When Ru2Ta3CN4 [P3m1] is calculated with r²SCAN, the energy of formation is -0.36 eV/atom. When Co2Ir3 [Cmmm] is calculated with HSE06, the energy of formation is -0.04 eV/atom. When Bi2SrO6 [P-31m] is calculated with PBEsol, the energy of formation is -1.46 eV/atom. When Re2Lu2C3 [C2/m] is calculated with SevenNet-l3i5 (machine-learned potential), the energy of formation is -0.39 eV/atom. We ran HSE06 on Ta4ReWMnFe [Pmm2] (remark: doubtful) and found that its energy of formation is -0.03 eV/atom. When AlRuCo [P3m1] is calculated with PET-OMat-S (machine-learned potential), the energy of formation is 0.01 eV/atom. We ran LAK on Lu2Ba3S6 [I4/mmm] and found that its energy of formation is -2.38 eV/atom. When HfPd2Se6 [C2/m] is calculated with r2SCAN+rVV10, the energy of formation is -0.68 eV/atom. When Ag2In2S3Te [C2] is calculated with SG4, the energy of formation is -0.31 eV/atom. When Ga2SbAs [Ima2] is calculated with r²SCAN (remark: doubtful: a label or description may not fit the structure that was computed), the energy of formation is -0.22 eV/atom. We ran r²SCAN on Ag2SiS3 [Cc] and found that its energy of formation is -0.47 eV/atom. We ran LDA on CuTi6TeSe [P-6] (remark: doubtful: it includes the strain energy of another functional's geometry) and found that its energy of formation is -0.51 eV/atom.